Relaxed structures from a DFT study of these cases:
- the reaction Hf(acnac)2* + F* + Hacnac(g) → Hf(acnac)3* + HF(g) (acnac = 4-iminopent-2-en-2-olate) at a top Hf atom (originally bonded to 6 F; already out on the surface, 6.3 Å from its lattice site) on fluorinated monoclinic HfO2(-111), with 18.3 F per nm²
- the reaction Hf(acnac)3* + F* → Hf vacancy + HfF(acnac)3(g) (acnac = 4-iminopent-2-en-2-olate) at a top Hf atom (originally bonded to 6 F; already out on the surface, 6.3 Å from its lattice site) on fluorinated monoclinic HfO2(-111), with 18.3 F per nm²
- the reaction Hf* + 4 F* → Hf vacancy + HfF4(g) at a top Hf atom (originally bonded to 6 F; already out on the surface, 6.3 Å from its lattice site) on fluorinated monoclinic HfO2(-111), with 18.3 F per nm²
- the reaction Hf* + 4 F* + 3 Hacnac(g) → Hf vacancy + HfF(acnac)3(g) + 3 HF(g) (acnac = 4-iminopent-2-en-2-olate) at a top Hf atom (originally bonded to 6 F; already out on the surface, 6.3 Å from its lattice site) on fluorinated monoclinic HfO2(-111), with 18.3 F per nm²
- a top Hf atom (originally bonded to 6 F; already out on the surface, 6.3 Å from its lattice site) carrying 2 acnac (the surface has 2 F fewer; acnac = 4-iminopent-2-en-2-olate) on fluorinated monoclinic HfO2(-111), with 18.3 F per nm²
- a top Hf atom (originally bonded to 6 F; already out on the surface, 6.3 Å from its lattice site) carrying 3 acnac (the surface has 3 F fewer; acnac = 4-iminopent-2-en-2-olate) on fluorinated monoclinic HfO2(-111), with 18.3 F per nm²

They can include metastable forms and reference structures, such as a clean host or a free molecule. Learned potentials proposed many of the starting structures, and made any amorphous part.

A slab (C15F45H24Hf36N3O51), relaxed in r2SCAN+rVV10 with the first 48 atoms held:
174
Lattice="11.8704 0 0 -4.9449 11.0328 0 0 0 30" pbc="T T F"
F 9.338 1.95 6.002
F 3.736 5.632 6
F -1.868 9.308 6
F 6.496 1.331 6.55
F 0.893 5.012 6.549
F 7.156 8.689 6.55
F 2.478 2.904 6.79
F 8.741 6.584 6.793
F 3.136 10.257 6.793
F -0.059 2.375 6.91
F 6.208 6.051 6.912
F 0.603 9.726 6.913
F 7.902 3.656 7.112
F 2.297 7.333 7.113
F -3.308 11.009 7.113
F 10.588 0.273 7.436
F 4.982 3.952 7.436
F -0.624 7.63 7.437
O 4.238 0.622 7.831
Hf 9.644 2.478 7.787
O -1.368 4.301 7.831
Hf 4.039 6.155 7.787
O 4.898 7.978 7.832
Hf -1.566 9.832 7.787
Hf 6.326 0.195 8.047
Hf 0.721 3.875 8.045
Hf 6.986 7.552 8.046
Hf 3.796 2.488 8.232
Hf -1.809 6.166 8.234
Hf 4.457 9.844 8.233
F 8.348 0.873 8.5
F 2.743 4.551 8.499
F -2.862 8.229 8.502
Hf 0.484 0.349 8.714
Hf 6.749 4.027 8.713
Hf 1.143 7.705 8.713
F 1.806 2.053 8.871
O 5.873 2.157 8.941
F 8.072 5.729 8.873
O 0.267 5.835 8.941
F 2.467 9.407 8.875
O 6.533 9.512 8.942
O -0.677 2.062 9.205
O 5.588 5.74 9.205
O -0.017 9.419 9.206
O 8.494 3.226 9.455
O 2.889 6.904 9.455
O -2.716 10.583 9.456
O 3.783 2.915 10.178
O -1.787 6.527 10.177
O 4.477 10.269 10.179
O 6.581 0.191 10.477
O 0.967 3.864 10.52
O 7.285 7.587 10.498
O 0.227 0.236 10.792
O 6.459 3.933 10.813
O 0.88 7.617 10.826
Hf 5.448 1.998 11.126
Hf -0.106 5.634 11.139
Hf 6.16 9.344 11.127
O 4.871 7.79 11.212
O 4.187 0.428 11.295
Hf -0.344 2.245 11.304
Hf 5.98 6.009 11.268
Hf 0.385 9.678 11.327
O 9.551 1.672 11.457
Hf 8.497 3.47 11.508
O -1.376 4.037 11.475
O 4.033 5.376 11.514
Hf 2.936 7.158 11.482
O -1.571 9.064 11.529
Hf -2.679 10.843 11.505
Hf 8.331 0.096 11.699
Hf -2.809 7.462 11.693
Hf 2.762 3.805 11.757
O 8.033 5.527 11.937
O 1.718 1.898 12.037
O 2.467 9.21 12.008
O 7.174 1.887 12.309
O 1.667 5.595 12.349
O -3.944 9.299 12.394
O -1.147 6.518 12.648
O 4.408 2.897 12.69
O 5.149 10.215 12.691
O -0.48 1.55 13.316
O 6.02 6.353 13.302
O 0.589 10.13 13.344
O 3.33 7.401 13.547
O 8.519 3.637 13.611
O 2.564 0.023 13.657
O -3.216 7.252 13.739
O 8.088 0.079 13.903
O 2.256 3.613 13.936
Hf 7.716 5.452 14.039
F 0.833 7.517 13.97
Hf 1.356 1.729 14.096
Hf 2.26 9.138 14.123
F 6.246 3.827 14.414
Hf 10.216 0.108 14.538
F 5.412 1.411 14.489
Hf 7.632 2.041 14.487
F 0.017 5.128 14.482
O -1.315 8.858 14.493
Hf 1.98 5.756 14.595
Hf -3.331 9.17 14.55
Hf -1.233 6.854 14.712
Hf 4.238 3.34 14.781
O 4 5.31 14.785
F 6.51 8.569 14.795
F -4.532 10.862 14.796
Hf 4.919 7.119 14.954
Hf -0.647 10.709 15.034
F 4.19 9.251 15.13
O 9.441 1.742 15.317
F 9.36 5.371 15.329
F 3.072 1.694 15.415
F 0.244 2.205 15.74
F 6.677 6.048 15.676
F 2.535 7.445 15.742
F 1.18 9.736 15.718
F -2.891 7.796 16.042
F -2.52 10.34 16.083
F 6.896 2.18 16.242
F 1.926 4.832 16.295
F -0.091 6.951 16.273
O 5.703 10.914 16.632
F 4.6 3.377 16.652
F 4.642 0.223 16.846
F 4.856 7.215 16.861
H 6.979 8.381 17.074
Hf 10.424 2.058 17.373
H 1.142 0.921 17.47
O 8.906 3.473 17.456
H 0.577 3.998 17.453
C 5.694 10.006 17.644
N -0.41 3.96 17.692
H 6.621 4.425 17.681
H 7.639 1.385 17.82
C 6.906 9.165 17.825
H -4.059 9.768 17.776
N 8.512 0.872 17.898
N 0.526 1.352 18.154
C 8.702 4.525 18.176
H 1.173 5.909 18.321
H 1.962 9.176 18.285
C 3.446 10.703 18.347
C 7.27 4.882 18.425
C -0.782 5.014 18.386
H 7.112 5.96 18.439
C 4.621 9.879 18.453
H 1.311 10.802 18.576
H 2.914 0.476 18.721
C -2.133 5.268 18.705
H 6.869 8.666 18.793
C 2.14 10.129 18.79
C 0.255 5.967 18.903
H -0.111 6.992 18.896
H 3.183 2.188 18.953
H 4.618 9.06 19.16
C 2.636 1.325 19.347
C 1.166 1.607 19.27
H -2.37 6.156 19.275
O 10.22 2.139 19.447
H 6.979 4.483 19.403
H 0.48 5.69 19.939
H 2.182 9.92 19.863
H 2.964 1.154 20.371
C 0.511 2.171 20.388
C -0.855 2.366 20.436
H 1.094 2.372 21.275
H 9.832 3.787 21.466
C 10.342 2.845 21.684
H 9.574 2.128 21.98
H -0.828 2.988 22.504

A slab (C15F45H24Hf36N3O51), relaxed in r2SCAN+rVV10 with the first 48 atoms held:
174
Lattice="11.8704 0 0 -4.9449 11.0328 0 0 0 30" pbc="T T F"
F 9.338 1.95 6.002
F 3.736 5.632 6
F -1.868 9.308 6
F 6.496 1.331 6.55
F 0.893 5.012 6.549
F 7.156 8.689 6.55
F 2.478 2.904 6.79
F 8.741 6.584 6.793
F 3.136 10.257 6.793
F -0.059 2.375 6.91
F 6.208 6.051 6.912
F 0.603 9.726 6.913
F 7.902 3.656 7.112
F 2.297 7.333 7.113
F -3.308 11.009 7.113
F 10.588 0.273 7.436
F 4.982 3.952 7.436
F -0.624 7.63 7.437
O 4.238 0.622 7.831
Hf 9.644 2.478 7.787
O -1.368 4.301 7.831
Hf 4.039 6.155 7.787
O 4.898 7.978 7.832
Hf -1.566 9.832 7.787
Hf 6.326 0.195 8.047
Hf 0.721 3.875 8.045
Hf 6.986 7.552 8.046
Hf 3.796 2.488 8.232
Hf -1.809 6.166 8.234
Hf 4.457 9.844 8.233
F 8.348 0.873 8.5
F 2.743 4.551 8.499
F -2.862 8.229 8.502
Hf 0.484 0.349 8.714
Hf 6.749 4.027 8.713
Hf 1.143 7.705 8.713
F 1.806 2.053 8.871
O 5.873 2.157 8.941
F 8.072 5.729 8.873
O 0.267 5.835 8.941
F 2.467 9.407 8.875
O 6.533 9.512 8.942
O -0.677 2.062 9.205
O 5.588 5.74 9.205
O -0.017 9.419 9.206
O 8.494 3.226 9.455
O 2.889 6.904 9.455
O -2.716 10.583 9.456
O 3.789 2.911 10.182
O -1.789 6.539 10.169
O 4.472 10.284 10.168
O 6.568 0.196 10.473
O 0.983 3.846 10.516
O 7.272 7.585 10.469
O 0.228 0.242 10.791
O 6.469 3.945 10.814
O 0.875 7.605 10.822
Hf 5.455 1.994 11.117
Hf -0.075 5.615 11.094
Hf 6.145 9.349 11.121
O 4.868 7.789 11.22
O 4.187 0.424 11.316
Hf -0.328 2.237 11.319
Hf 5.973 6.008 11.267
Hf 0.374 9.674 11.325
O 9.567 1.698 11.489
Hf 8.507 3.501 11.513
O -1.359 4.046 11.464
O 4.033 5.366 11.508
Hf 2.932 7.147 11.495
O -1.576 9.051 11.549
Hf -2.685 10.827 11.511
Hf 8.331 0.115 11.691
Hf -2.853 7.473 11.675
Hf 2.771 3.792 11.774
O 8.03 5.576 11.946
O 1.766 1.871 12.046
O 2.437 9.224 11.987
O 7.191 1.909 12.285
O 1.674 5.573 12.342
O -3.971 9.278 12.365
O -1.149 6.526 12.58
O 4.442 2.891 12.707
O 5.112 10.254 12.653
O -0.391 1.504 13.327
O 5.988 6.296 13.315
O 0.498 10.044 13.373
O 3.344 7.429 13.531
O 8.484 3.724 13.599
O -2.402 10.975 13.683
O -3.164 7.263 13.801
O 8.008 0.049 13.884
O 2.269 3.567 13.944
F 0.85 7.472 13.895
Hf 1.409 1.661 14.117
Hf 7.684 5.491 14.075
Hf 2.255 9.135 14.088
F -0.009 4.936 14.254
Hf 10.173 0.127 14.51
Hf 7.639 2.056 14.468
F 6.255 3.818 14.476
Hf -1.145 6.753 14.534
F 5.473 1.372 14.571
F 6.394 8.574 14.558
Hf -3.402 9.154 14.645
Hf 1.909 5.674 14.683
Hf 4.261 3.33 14.773
O 3.949 5.295 14.831
O -1.356 8.711 14.821
O 9.479 1.813 15.003
Hf 4.878 7.123 14.975
F -4.602 10.841 14.951
F 4.154 9.269 15.124
Hf -0.632 10.646 15.105
F 3.156 1.659 15.4
F 9.369 5.514 15.433
F 6.616 6.027 15.709
F 1.15 9.6 15.722
F 2.613 7.355 15.753
F 0.464 2.092 15.931
F 0.232 6.538 16.009
F -2.474 10.412 16.094
F 7.166 2.193 16.317
F 1.886 4.61 16.317
F -3.647 8.179 16.295
F 4.68 3.321 16.641
O 10.362 0.05 16.705
F 4.725 0.188 16.895
F 4.925 7.397 16.872
H 2.92 10.89 17.147
H 0.03 4.486 17.352
H 3.162 9.132 17.373
H 2.04 3.068 17.655
N -0.756 3.946 17.707
C 3.431 10.126 17.731
C 4.908 10.325 17.693
Hf -0.494 1.768 17.85
H -2.095 6.726 17.766
N -4.176 10.936 18.117
H -3.164 10.904 18.071
O 9.382 1.985 18.239
H -0.4 6.464 18.227
C -1.652 4.704 18.307
N 1.536 2.553 18.374
C -1.427 6.183 18.443
H 6.733 1.994 18.494
C 5.715 9.774 18.639
C 7.146 9.875 18.618
H 7.64 7.815 18.735
C 8.63 2.887 18.779
H 3.084 10.206 18.762
H 4.283 2.043 18.937
H 3.835 3.728 18.909
C 9.017 4.206 18.856
H -2.863 8.909 19.056
C 7.939 8.755 19.201
C 7.322 2.413 19.312
H 8.341 4.915 19.313
H 5.253 9.104 19.352
C 2.254 2.379 19.451
C 3.691 2.8 19.461
H -1.687 6.496 19.455
H 6.762 3.222 19.778
O -0.513 1.689 19.893
H 7.497 1.619 20.042
H 7.728 8.68 20.272
H 4.072 2.904 20.476
C 1.725 1.774 20.626
C 0.394 1.497 20.804
H 2.396 1.617 21.458
H 11.217 0.024 21.916
C -0.138 0.97 22.098
H 10.985 1.664 22.49
H 0.645 0.823 22.838

A slab (C15F45H24Hf36N3O51), relaxed in r2SCAN+rVV10 with the first 48 atoms held:
174
Lattice="11.8704 0 0 -4.9449 11.0328 0 0 0 30" pbc="T T F"
F 9.338 1.95 6.002
F 3.736 5.632 6
F -1.868 9.308 6
F 6.496 1.331 6.55
F 0.893 5.012 6.549
F 7.156 8.689 6.55
F 2.478 2.904 6.79
F 8.741 6.584 6.793
F 3.136 10.257 6.793
F -0.059 2.375 6.91
F 6.208 6.051 6.912
F 0.603 9.726 6.913
F 7.902 3.656 7.112
F 2.297 7.333 7.113
F -3.308 11.009 7.113
F 10.588 0.273 7.436
F 4.982 3.952 7.436
F -0.624 7.63 7.437
O 4.238 0.622 7.831
Hf 9.644 2.478 7.787
O -1.368 4.301 7.831
Hf 4.039 6.155 7.787
O 4.898 7.978 7.832
Hf -1.566 9.832 7.787
Hf 6.326 0.195 8.047
Hf 0.721 3.875 8.045
Hf 6.986 7.552 8.046
Hf 3.796 2.488 8.232
Hf -1.809 6.166 8.234
Hf 4.457 9.844 8.233
F 8.348 0.873 8.5
F 2.743 4.551 8.499
F -2.862 8.229 8.502
Hf 0.484 0.349 8.714
Hf 6.749 4.027 8.713
Hf 1.143 7.705 8.713
F 1.806 2.053 8.871
O 5.873 2.157 8.941
F 8.072 5.729 8.873
O 0.267 5.835 8.941
F 2.467 9.407 8.875
O 6.533 9.512 8.942
O -0.677 2.062 9.205
O 5.588 5.74 9.205
O -0.017 9.419 9.206
O 8.494 3.226 9.455
O 2.889 6.904 9.455
O -2.716 10.583 9.456
O 3.782 2.914 10.178
O -1.787 6.527 10.177
O 4.479 10.271 10.178
O 6.58 0.19 10.475
O 0.967 3.862 10.518
O 7.286 7.588 10.499
O 0.228 0.237 10.793
O 6.459 3.934 10.813
O 0.879 7.616 10.827
Hf 5.447 1.998 11.123
Hf -0.106 5.633 11.139
Hf 6.161 9.342 11.126
O 4.87 7.789 11.208
O 4.186 0.429 11.296
Hf -0.342 2.243 11.306
Hf 5.979 6.01 11.268
Hf 0.383 9.677 11.325
O 9.552 1.672 11.461
Hf 8.499 3.472 11.506
O -1.374 4.036 11.477
O 4.033 5.374 11.516
Hf 2.936 7.156 11.482
O -1.572 9.066 11.527
Hf -2.682 10.846 11.51
Hf 8.331 0.096 11.695
Hf -2.808 7.464 11.694
Hf 2.759 3.802 11.759
O 8.033 5.529 11.936
O 1.713 1.902 12.049
O 2.47 9.209 12.005
O 7.175 1.889 12.304
O 1.665 5.592 12.349
O -3.946 9.301 12.396
O -1.147 6.518 12.647
O 4.406 2.893 12.688
O 5.147 10.211 12.689
O -0.478 1.532 13.319
O 6.021 6.363 13.302
O 0.595 10.132 13.341
O 3.33 7.396 13.545
O 8.521 3.64 13.607
O 2.559 0.02 13.66
O -3.215 7.254 13.742
O 8.092 0.083 13.901
O 2.263 3.616 13.943
Hf 7.717 5.457 14.036
F 0.84 7.514 13.977
Hf 1.354 1.73 14.119
Hf 2.267 9.136 14.116
F 6.243 3.834 14.389
Hf 10.221 0.117 14.527
F 5.427 1.413 14.484
Hf 7.629 2.047 14.473
F 0.017 5.132 14.486
O -1.311 8.853 14.475
Hf 1.985 5.752 14.597
Hf -3.326 9.176 14.556
Hf -1.233 6.855 14.713
Hf 4.244 3.34 14.777
O 4.004 5.311 14.795
F 6.517 8.571 14.804
F -4.527 10.868 14.838
Hf 4.92 7.122 14.957
Hf -0.639 10.706 15.029
F 4.192 9.246 15.118
O 9.435 1.755 15.315
F 9.357 5.368 15.332
F 3.091 1.69 15.406
F 0.239 2.255 15.724
F 6.676 6.041 15.676
F 2.554 7.436 15.747
F 1.181 9.715 15.713
F -2.881 7.795 16.044
F -2.476 10.323 16.08
F 6.902 2.228 16.232
F 1.914 4.839 16.303
F -0.097 6.96 16.28
O 5.646 10.924 16.619
F 4.597 3.382 16.653
F 4.688 0.245 16.828
F 4.883 7.244 16.866
H 7.011 8.438 17.107
Hf 10.383 2.058 17.36
O 8.871 3.465 17.514
H 0.55 3.974 17.454
C 5.688 10.039 17.643
N -0.437 3.951 17.698
H 6.605 4.486 17.677
H -4.069 9.914 17.69
H 7.572 1.325 17.762
C 6.94 9.26 17.819
N 8.463 0.85 17.891
O 0.332 1.356 18.124
C 8.682 4.55 18.192
H 1.992 9.105 18.209
H 2.935 2.072 18.257
H 1.175 5.88 18.315
C 3.427 10.673 18.335
C 7.252 4.926 18.432
C -0.794 5.017 18.378
H 7.11 6.006 18.457
C 4.625 9.89 18.465
H 1.283 10.702 18.523
H 2.69 0.375 18.555
C -2.144 5.296 18.691
C 2.129 10.051 18.739
H 6.967 8.817 18.813
C 0.255 5.958 18.89
H -0.096 6.989 18.871
C 2.523 1.365 18.984
C 1.062 1.619 19.152
H -2.367 6.206 19.232
H 4.647 9.078 19.178
H 6.94 4.522 19.401
N 10.137 2.144 19.559
H 2.158 9.816 19.807
H 3.07 1.464 19.92
H 9.184 2.253 19.885
H 0.469 5.688 19.93
C 0.528 2.096 20.335
C -0.859 2.257 20.531
H 1.187 2.258 21.177
C 10.539 2.558 21.925
H 9.464 2.73 21.958
H -0.825 3.448 22.305
H 10.788 1.735 22.597

A slab (C15F45H24Hf36N3O51), relaxed in r2SCAN+rVV10 with the first 48 atoms held:
174
Lattice="11.8704 0 0 -4.9449 11.0328 0 0 0 30" pbc="T T F"
F 9.338 1.95 6.002
F 3.736 5.632 6
F -1.868 9.308 6
F 6.496 1.331 6.55
F 0.893 5.012 6.549
F 7.156 8.689 6.55
F 2.478 2.904 6.79
F 8.741 6.584 6.793
F 3.136 10.257 6.793
F -0.059 2.375 6.91
F 6.208 6.051 6.912
F 0.603 9.726 6.913
F 7.902 3.656 7.112
F 2.297 7.333 7.113
F -3.308 11.009 7.113
F 10.588 0.273 7.436
F 4.982 3.952 7.436
F -0.624 7.63 7.437
O 4.238 0.622 7.831
Hf 9.644 2.478 7.787
O -1.368 4.301 7.831
Hf 4.039 6.155 7.787
O 4.898 7.978 7.832
Hf -1.566 9.832 7.787
Hf 6.326 0.195 8.047
Hf 0.721 3.875 8.045
Hf 6.986 7.552 8.046
Hf 3.796 2.488 8.232
Hf -1.809 6.166 8.234
Hf 4.457 9.844 8.233
F 8.348 0.873 8.5
F 2.743 4.551 8.499
F -2.862 8.229 8.502
Hf 0.484 0.349 8.714
Hf 6.749 4.027 8.713
Hf 1.143 7.705 8.713
F 1.806 2.053 8.871
O 5.873 2.157 8.941
F 8.072 5.729 8.873
O 0.267 5.835 8.941
F 2.467 9.407 8.875
O 6.533 9.512 8.942
O -0.677 2.062 9.205
O 5.588 5.74 9.205
O -0.017 9.419 9.206
O 8.494 3.226 9.455
O 2.889 6.904 9.455
O -2.716 10.583 9.456
O 3.796 2.908 10.184
O -1.79 6.546 10.169
O 4.461 10.268 10.171
O 6.569 0.186 10.487
O 0.977 3.845 10.511
O 7.27 7.579 10.476
O 0.232 0.247 10.781
O 6.474 3.942 10.818
O 0.872 7.615 10.816
Hf 5.467 1.997 11.131
Hf -0.089 5.614 11.11
Hf 6.128 9.348 11.111
O 4.866 7.782 11.247
O 4.187 0.428 11.344
Hf -0.323 2.23 11.322
Hf 5.979 6.003 11.268
Hf 0.387 9.665 11.302
O 9.571 1.684 11.475
Hf 8.513 3.476 11.521
O -1.356 4.037 11.482
O 4.037 5.367 11.523
Hf 2.924 7.146 11.494
Hf -2.689 10.857 11.492
O -1.582 9.068 11.561
Hf 8.338 0.104 11.731
Hf -2.836 7.465 11.673
Hf 2.77 3.793 11.771
O 1.778 1.888 12.046
O 8.046 5.561 11.955
O 2.451 9.201 12.025
O 7.2 1.899 12.301
O 1.653 5.586 12.312
O -3.976 9.304 12.334
O -1.17 6.526 12.602
O 5.131 10.254 12.649
O 4.462 2.887 12.719
O -0.385 1.464 13.318
O 6.016 6.302 13.306
O 0.504 10.029 13.336
O 8.523 3.688 13.613
O 3.276 7.347 13.567
O -3.205 7.293 13.819
O -2.453 10.965 13.756
O 8.021 0.034 13.893
O 2.318 3.649 13.935
F 0.773 7.517 13.936
Hf 7.71 5.463 14.065
Hf 2.229 9.122 14.147
Hf 1.365 1.77 14.177
F 0.021 5.086 14.38
Hf 7.702 2.036 14.526
F 6.291 3.857 14.516
F 6.374 8.686 14.492
Hf -3.461 9.217 14.488
Hf 10.224 0.073 14.558
F 5.542 1.397 14.616
Hf -1.187 6.833 14.601
Hf 1.972 5.751 14.656
Hf 4.29 3.38 14.784
O -1.466 8.842 14.799
O 4.009 5.338 14.897
Hf 4.927 7.155 14.934
Hf -0.64 10.719 14.91
F 4.132 9.2 15.037
O 9.518 1.731 15.087
F -4.514 10.964 15.133
F 3.222 1.624 15.31
F 9.347 5.521 15.422
F 6.712 6.174 15.684
F 2.404 7.533 15.739
F 1.169 9.934 15.721
F 0.636 2.451 15.8
F -0.102 6.803 16.209
F 1.896 4.904 16.349
F -3.656 8.757 16.343
F 7.204 2.241 16.352
F 4.668 3.232 16.642
F 5.31 10.65 16.571
F 4.893 7.404 16.804
F -1.114 10.664 16.758
H -0.706 4.937 17.599
H -0.151 1.831 17.765
H 0.598 3.819 17.993
H -4.367 9.926 17.987
H 2.217 10.637 18.045
H 0.653 7.779 18.067
N 10.789 1.882 18.164
H 0.396 9.523 18.244
C -0.362 4.202 18.328
N 2.93 9.97 18.324
C -1.377 3.114 18.499
H 6.152 2.928 18.656
C 0.901 8.656 18.666
C 2.388 8.837 18.727
H -2.335 9.663 18.67
N 7.13 10.561 18.689
Hf 4.894 10.961 18.698
O 8.307 1.336 18.903
C 9.231 3.486 19.02
H 6.003 6.438 19.048
C 8.187 2.601 19.139
C 3.143 7.771 19.247
H 9.062 4.53 19.25
H -0.232 4.734 19.274
O 5.168 8.95 19.275
H 3.164 0.143 19.391
C 4.503 7.862 19.444
C 6.814 3.049 19.519
H 2.637 6.839 19.459
C -2.463 10.33 19.52
C -3.876 10.825 19.626
H 0.517 8.479 19.674
H 6.797 4.091 19.832
C 5.312 6.675 19.861
H 4.692 5.803 20.062
H 6.429 2.416 20.321
H -2.171 9.817 20.438
O 10.263 0.39 20.62
H 5.91 6.921 20.741
C 0.74 0.533 20.802
C 11.335 0.76 21.256
H 1.559 0.823 21.446
H 10.479 2.335 22.387
C 11.075 1.436 22.564
H 0.125 1.707 23.078
H 10.479 0.78 23.201

A slab (C15F45H24Hf36N3O51), relaxed in r2SCAN+rVV10 with the first 48 atoms held:
174
Lattice="11.8704 0 0 -4.9449 11.0328 0 0 0 30" pbc="T T F"
F 9.338 1.95 6.002
F 3.736 5.632 6
F -1.868 9.308 6
F 6.496 1.331 6.55
F 0.893 5.012 6.549
F 7.156 8.689 6.55
F 2.478 2.904 6.79
F 8.741 6.584 6.793
F 3.136 10.257 6.793
F -0.059 2.375 6.91
F 6.208 6.051 6.912
F 0.603 9.726 6.913
F 7.902 3.656 7.112
F 2.297 7.333 7.113
F -3.308 11.009 7.113
F 10.588 0.273 7.436
F 4.982 3.952 7.436
F -0.624 7.63 7.437
O 4.238 0.622 7.831
Hf 9.644 2.478 7.787
O -1.368 4.301 7.831
Hf 4.039 6.155 7.787
O 4.898 7.978 7.832
Hf -1.566 9.832 7.787
Hf 6.326 0.195 8.047
Hf 0.721 3.875 8.045
Hf 6.986 7.552 8.046
Hf 3.796 2.488 8.232
Hf -1.809 6.166 8.234
Hf 4.457 9.844 8.233
F 8.348 0.873 8.5
F 2.743 4.551 8.499
F -2.862 8.229 8.502
Hf 0.484 0.349 8.714
Hf 6.749 4.027 8.713
Hf 1.143 7.705 8.713
F 1.806 2.053 8.871
O 5.873 2.157 8.941
F 8.072 5.729 8.873
O 0.267 5.835 8.941
F 2.467 9.407 8.875
O 6.533 9.512 8.942
O -0.677 2.062 9.205
O 5.588 5.74 9.205
O -0.017 9.419 9.206
O 8.494 3.226 9.455
O 2.889 6.904 9.455
O -2.716 10.583 9.456
O 3.793 2.908 10.186
O -1.793 6.574 10.18
O 4.484 10.3 10.16
O 6.599 0.197 10.479
O 1.01 3.874 10.525
O 7.265 7.557 10.491
O 0.21 0.26 10.804
O 6.481 3.946 10.814
O 0.88 7.613 10.824
Hf 5.475 1.997 11.109
Hf -0.104 5.66 11.137
Hf 6.158 9.318 11.081
O 4.851 7.779 11.21
O 4.207 0.419 11.254
Hf -0.262 2.308 11.261
O -1.381 4.084 11.294
Hf 5.963 5.997 11.294
Hf 0.365 9.676 11.298
Hf 8.545 3.501 11.516
O 4.013 5.358 11.542
Hf 2.925 7.139 11.497
O -1.573 9.047 11.544
Hf -2.676 10.861 11.496
O 9.667 1.69 11.625
Hf 8.36 0.12 11.697
Hf -2.827 7.46 11.739
Hf 2.774 3.763 11.811
O 8.013 5.543 12.002
O 2.427 9.227 12.003
O 1.749 1.84 12.05
O 7.234 1.905 12.282
O -3.958 9.27 12.301
O 1.633 5.591 12.373
O 5.067 10.15 12.62
O 4.482 2.839 12.696
O -1.156 6.539 12.671
F -0.182 2.644 13.333
O 5.942 6.322 13.336
O 0.442 9.978 13.371
O 8.717 3.666 13.605
O 3.273 7.389 13.579
O -2.269 10.958 13.582
O 8.051 0.033 13.899
O 2.401 3.644 13.946
O -3.251 7.336 13.879
O 0.17 0.087 14.103
Hf 7.638 5.387 14.081
Hf 2.172 9.142 14.079
Hf 1.456 1.666 14.255
F 0.786 7.476 14.29
Hf 7.701 2.11 14.434
F 6.196 8.684 14.411
Hf -3.543 9.39 14.438
O 6.445 3.763 14.514
Hf 5.21 10.728 14.548
F -0.037 5.165 14.578
Hf 1.99 5.612 14.643
F 5.669 1.301 14.653
Hf -1.293 6.855 14.731
Hf 4.505 3.36 14.77
F 9.758 1.623 14.884
O 4.055 5.286 14.992
O -1.561 8.861 14.952
Hf 4.841 7.102 15.051
Hf -0.694 10.677 15.051
F 3.35 1.662 15.226
F 3.956 9.178 15.271
F 9.205 5.502 15.487
F 6.602 6.16 15.7
F 1.191 9.773 15.734
F 0.675 2.261 15.878
F 2.725 7.209 15.86
F -2.934 10.838 15.854
F 7.662 1.963 16.347
F 7.801 8.654 16.269
F 1.765 4.834 16.37
F 5.874 10.279 16.381
F -0.606 6.875 16.546
F 4.807 3.152 16.658
F -0.624 10.905 16.961
O 5.141 7.678 17.117
H 6.991 3.819 17.783
H -2.271 9.683 17.835
H -0.334 3.259 17.901
H 8.564 6.718 17.922
H 2.631 6.258 18.025
H 2.47 10.384 17.976
C 4.691 6.869 18.122
H 8.58 4.496 18.24
N 7.594 6.9 18.169
Hf 6.804 9.08 18.15
H 2.884 7.986 18.274
N 0.325 0.197 18.426
H 1.298 0.48 18.431
C 6.917 5.841 18.446
C 7.517 4.475 18.483
C 3.257 6.997 18.528
N -2.851 9.24 18.547
C 9.982 1.107 18.61
C -0.481 1.23 18.551
H 9.396 2.016 18.609
H 1.17 2.621 18.55
C 0.088 2.612 18.672
C 5.509 5.981 18.734
C 4.372 10.941 18.749
H -0.303 7.99 18.769
O 4.978 9.8 18.809
H 7.38 0.846 18.91
C 2.88 10.888 18.857
H -0.303 9.732 18.978
H 5.059 5.292 19.438
C -0.635 8.798 19.431
H 7.384 4.036 19.476
C -2.132 8.756 19.526
H -0.175 3.035 19.645
H 3.174 6.843 19.604
H 2.594 10.294 19.728
O 6.904 8.655 20.144
H -0.165 8.666 20.404
C -2.721 8.153 20.672
C 7.799 8.141 20.93
H -2.058 7.737 21.416
H 6.57 6.722 21.915
C 7.247 7.538 22.182
H 6.648 8.283 22.709
H 8.026 7.161 22.84
